cubic ZnS (F-43m) with I at 3.12% of the S positions and a dopant density of 8.0 × 10²⁰ /cm³, periodic array of neutral dopants, at the undoped r2SCAN lattice / DFT (r2SCAN) (remark: the same calculation in HSE06 missed its lab check) / Δm*_opt/m*_opt due to SOC (rigid-band undoped host, same electron count) 0.0 %